* alpha-alumina [R3̄c], Be_Al, charge 0, spin 1/2, about C1 symmetry, nucleus: Al with 6 O at 1.86 to 2.00 Å, 2.0 Å from the atom with the most spin: HSE06 (remark: the isotropic part lacks core polarization) isotropic ²⁷Al hyperfine coupling a -11.4 MHz, axial ²⁷Al hyperfine coupling b (A∥ = a + 2b) 0.92 MHz
* aluminum nitride (AlN), Nᵢ–Si_Al center, charge +1, spin 1/2, about Cs symmetry, nucleus: Al with 4 N at 1.87 to 1.88 Å, 3.7 Å from the atom with the most spin, mean of 2 alike: r²SCAN on HSE06 geometries (remark: the isotropic part lacks core polarization) isotropic ²⁷Al hyperfine coupling a 4.19 MHz, axial ²⁷Al hyperfine coupling b (A∥ = a + 2b) 0.58 MHz